Simulation summary

## bare α-quartz SiO2(0001), closed by siloxane bridges, one impact of a neutral 50 eV Ar atom, incident along the normal, aimed at a point 0.1 Å from the highest Si atom, on a line that passes 1.57 Å from O at the top and 1.51 Å from O 0.1 Å below the top, slab at 0 K
r²SCAN molecular dynamics results
remark: not checked against measurements; one trajectory, not a mean
number of original slab bonds still broken between the remaining atoms after relaxation: 1
number of new bonds in the slab between the atoms that remain, after relaxing: 2